We ran r2SCAN meta-GGA on Nb3Sb (Pm-3n, No. 223) and found that its formation energy is -0.36 eV/atom.
When the (101) surface of weberite-type La3TaO7 (Cmcm) (another cut) is calculated with r2SCAN meta-GGA (remark: may be polar), the specific surface energy is 1.14 J/m^2.